DFT results

[vdW-DF-cx] Sc2SbS [Pnma, orthorhombic]: DOS within ~0.4 eV of EF = 0.457 states/eV per atom
[r2SCAN] Y4CNS2 [P-3m1]: DOS within ~0.4 eV of EF = 0.249 states/eV per atom
[LDA] ScCuZnAl [F-43m, cubic]: DOS within ~0.4 eV of EF = 0.295 states/eV per atom
[r2SCAN] dicobalt boride (Co2B) [I4/mcm, tetragonal], Al_B, 1/8 substitution: DOS within ~0.4 eV of EF = 0.682 states/eV per atom, spin polarization near EF = -63.05 %, total magnetic moment per cell = 21.55 μB, largest local magnetic moment (spin contribution) = 1.514 μB
[r²SCAN+SOC] PtCu3Al [R3m, rhombohedral], v_Cu^× (next to 3 Al, 6 Cu and 3 Pt), 35 atoms/cell: DOS within ~0.4 eV of EF = 0.386 states/eV per atom
[PBEsol] Ta5Nb2MoC8 [C2/m, monoclinic], vanadium-for-niobium substitution, 1/4 substitution: DOS within ~0.4 eV of EF = 0.346 states/eV per atom
[PBEsol] La12In3Al [P4/mmm, tetragonal], v_La^× (site 5 of 5), 32 atoms/cell: DOS within ~0.4 eV of EF = 1.237 states/eV per atom
[PBEsol] Ti2In [I4/mmm, tetragonal], Zr_Ti, 1/18 substitution: DOS within ~0.4 eV of EF = 1.006 states/eV per atom
[r²SCAN+SOC] Rh7Ga [Fm-3m, cubic], B_i^×, 32 atoms/cell (remark: doubtful: the average over energy may be far from the value at the Fermi level itself, and can even change the other way): DOS within ~0.4 eV of EF = 0.953 states/eV per atom
[r²SCAN+SOC] CaHf3N4 [P63/mmc, hexagonal], Zr_Hf (site 1 of 2), doped with 5.56% zirconium: DOS within ~0.4 eV of EF = 0.227 states/eV per atom
[PBEsol] Ti3Se4 [P63/m], Rh substituting for Ti, 1 in 12: DOS within ~0.4 eV of EF = 0.648 states/eV per atom
[r²SCAN+rVV10] RuRhNiAl3 [P4mm, tetragonal]: DOS within ~0.4 eV of EF = 0.297 states/eV per atom
[HSE06] Pd11Au4In9 [Cmmm, orthorhombic], Au_i^×, 48 atoms/cell: DOS within ~0.4 eV of EF = 0.273 states/eV per atom
[r²SCAN+SOC] TiAg3Zn12 [P4/mmm, tetragonal]: DOS within ~0.4 eV of EF = 0.275 states/eV per atom
[PBEsol] Th2Zn17-type Y2Fe17N3, v_Fe^× (site 3 of 4), 44 atoms/cell: DOS within ~0.4 eV of EF = 0.981 states/eV per atom, spin polarization near EF = -7.32 %, total magnetic moment per cell = 69.04 μB, largest local magnetic moment (spin contribution) = 2.543 μB
[r2SCAN] Nb8Fe2PdSb4 [C2], Hf substituting for Nb, 1 in 16: DOS within ~0.4 eV of EF = 0.697 states/eV per atom
[HSE06] Ba2In2Bi2P [C2/m, monoclinic], Sn_Bi, 1/8 substitution: DOS within ~0.4 eV of EF = 0.253 states/eV per atom
[rVV10] LaIr2Ge [I41/amd]: DOS within ~0.4 eV of EF = 0.425 states/eV per atom
[r²SCAN+rVV10] TiMoMn4 [F-43m, cubic], Fe_Mn, 1/16 substitution: DOS within ~0.4 eV of EF = 1.330 states/eV per atom
[mBEEF] Zr2TiGe2 [P4/mbm, tetragonal]: DOS within ~0.4 eV of EF = 0.835 states/eV per atom
[HSE06] MoCoNi2 [I4/mmm, tetragonal]: DOS within ~0.4 eV of EF = 0.601 states/eV per atom
[r²SCAN+D3(BJ)] Ca3CuIn3Si2 [P31m, trigonal]: DOS within ~0.4 eV of EF = 0.232 states/eV per atom
[HISS] 2H-tantalum disulphide, C_S, 1/16 substitution: DOS within ~0.4 eV of EF = 0.347 states/eV per atom
[LDA] C15 ScNi2, Nb_Sc, 1/8 substitution: DOS within ~0.4 eV of EF = 0.878 states/eV per atom